Calculated properties

Ti_In + H near the interface of amorphous Al₂O₃ on amorphous In₃GaZn₂O₈, at a depth of 2.3 Å in amorphous In₃GaZn₂O₈ from interface 1 by DFT-HSE06 (remark: one site in one model; not checked against measurements) -> hydrogen binding energy with respect to interstitial H 5.3 Å into amorphous In₃GaZn₂O₈ (positive = bound), Fermi level at the valence-band maximum of amorphous In₃GaZn₂O₈ -0.54 eV, energy to release H to an interstitial site 5.3 Å into amorphous In₃GaZn₂O₈, Fermi level at mid-gap of amorphous In₃GaZn₂O₈ -0.54 eV, binding energy of H relative to interstitial H at 5.3 Å into the amorphous In₃GaZn₂O₈, positive for bound, EF at the a-In₃GaZn₂O₈ CBM -0.54 eV